Within LAK on r2SCAN geometries, a Zn atom (bonded to 5 O; to 4 O without the defect; 3.43 Å from the defect) at an O vacancy holding two H (charge +2; as one H on metal and a hydroxyl; the missing O was bonded to 1 In and 2 Ga; nearest metals Ga at 1.9 Å, Ga at 2.1 Å, In at 2.3 Å, Zn at 2.9 Å and Zn at 3.1 Å) in amorphous InGaZnO4 (remark: such values missed their lab check; a learned potential made the glass; includes a lasting rearrangement of the glass) is found to have a zinc-67 quadrupolar coupling C_Q of 5.9 MHz.